DFT results

According to Meep, on r²SCAN with the gap of HSE06, orthorhombic Ba2MnS3 (Pnma) has a WGP ER (λ = 248 nm) of 21.7 dB and an optical transmission through the wire-grid polarizer (WGP) at 248 nm of 52 %.
According to Meep, on r²SCAN+U with the gap of HSE06, sillenite Bi25FeO40 (P23) has a WGP ER (λ = 248 nm) of 20.3 dB and an optical transmission through the wire-grid polarizer (WGP) at 248 nm of 48 %.
At the Meep, on r²SCAN level, rhombohedral HfNb2C2 (R-3m) shows a WGP ER (λ = 248 nm) of 34.9 dB and an optical transmission through the wire-grid polarizer (WGP) at 248 nm of 45 %.
According to Meep, on r²SCAN+rVV10, monoclinic Ba8Rh2H (C2/m) has a WGP ER (λ = 248 nm) of 3.6 dB and an optical transmission through the wire-grid polarizer (WGP) at 248 nm of 25 %.